{"compound": "Sr2Pd4PAs3", "space_group": "P-4m2", "system": "neutral As vacancy (4-fold site), 40-atom cell, from the pure elements", "method": "MS-B86bl", "remark": "doubtful: it includes the strain energy of another functional's geometry", "formation energy [eV]": 1.04}
{"compound": "TaPtS2Se2", "space_group": "P3m1", "system": "neutral Se vacancy (next to 3 Pt), 24-atom cell, from the pure elements", "method": "r2SCAN+rVV10", "formation energy [eV]": 1.87}
{"compound": "Cs2Ag2ZrS3Se", "space_group": "P1", "system": "neutral O interstitial (O_i), 36-atom cell, from the pure elements", "method": "PBEsol", "formation energy [eV]": -1.12}
{"compound": "La2AgGa2", "space_group": "C2/m", "system": "neutral B interstitial (B_i), 30-atom cell, from the pure elements", "method": "PBEsol", "formation energy [eV]": 1.09}
{"compound": "Ni2Cu7", "space_group": "P-31m", "system": "neutral Ni-site vacancy (V_Ni), 27-atom cell, Ni-rich", "method": "r2SCAN+rVV10", "formation energy [eV]": 1.34}
{"compound": "SrMg2InGe", "space_group": "I4mm", "system": "neutral Sr-site vacancy (V_Sr), 25-atom cell, from the pure elements", "method": "optB88-vdW", "remark": "doubtful: it includes the strain energy of another functional's geometry", "formation energy [eV]": 2.69}
{"compound": "Y2AuIn8", "space_group": "P4/mmm", "system": "neutral C interstitial (C_i), 33-atom cell, from the pure elements", "method": "HSE06", "remark": "doubtful: it includes the strain energy of another functional's geometry", "formation energy [eV]": 2.28}
{"compound": "YRhAu2", "space_group": "P4/mmm", "system": "neutral Y-site vacancy (V_Y), 32-atom cell, from the pure elements", "method": "r2SCAN+SOC", "formation energy [eV]": 4.14}